DFT results

## low-density non-crystalline InGaZnO₄ (mass density 5.24 g/cm³), O atom (bonded to 1 In, 1 Ga and 1 Zn; 3.31 Å from the defect) at an O vacancy (charge 0; the missing O was bonded to 1 In, 1 Ga and 2 Zn; nearest metals Ga at 1.5 Å, In at 1.9 Å, Zn at 2.4 Å, Zn at 2.5 Å and Zn at 3.6 Å)
LAK on r²SCAN geometries results
remark: such values missed their lab check; a learned potential made the glass
¹⁷O quadrupole coupling constant (C_Q): 3.97 MHz